DFT results

| compound | space group | theory | result |
|---|---|---|---|
| KVF$_4$ | Cmcm | r²SCAN+U | magnetic moment per atom 0.0 μB per atom |
| BaCu2TiSe4 | Pma2 | HSEsol | calculated E$_g$ 1.7 eV |
| KTaCl$_6$ | I$\bar{4}$ | r²SCAN+rVV10 | magnetic moment per atom 0.0 μB per atom |
| Rb$_2$LiFeCl$_6$ | P4/mbm | r²SCAN+U+rVV10 | magnetic moment per atom 0.0 μB per atom |